First-principles data

compound  space group  method  remark  result
SrAg2In3  C2/m  r²SCAN  -  resistivity times mean free path along worst axis 41.2 ×10⁻¹⁶ Ω m²
U3NaRb3Se8  C2/m  r2SCAN+rVV10  -  other spins edge below the valence band top 1.18 eV; other spins edge above the conduction band bottom 1.08 eV
InEu3O  Pm-3m  r2SCAN+rVV10  -  reflectance (450 nm) 43 %; reflectance (550 nm) 47 %; reflectance (633 nm) 41 %; reflectance (650 nm) 40 %
Ti5Nb2O14  Cmmm  HSE  -  sizes of the largest moments within atomic spheres (Ti) 0.63 μB
Ac3TmP2N6  P-3m1  r²SCAN  4f levels left out  energy above hull 0.0 meV/atom; density 8.45 g/cm³; formation energy with spin-orbit coupling -1.448 eV/atom
Ca2Zn2Al  C2/m  r²SCAN  -  mean Bader charge (Ca) 1.32 e; mean Bader charge (Zn) -1.34 e; mean Bader charge (Al) 0.04 e
LaTiSb3  Pbcm  r2SCAN+rVV10  -  states at Fermi level with spin-orbit coupling 0.42 per eV per atom
TiScO3  R-3  r2SCAN+U shifted to the HSE06 gap  -  refractive index at long wavelengths 2.23; electronic permittivity 4.98; refractive index at 589 nm 2.46; birefringence at long wavelengths 0.028; birefringence at 589 nm 0.104; onset of direct absorption at 1 per μm 2.46 eV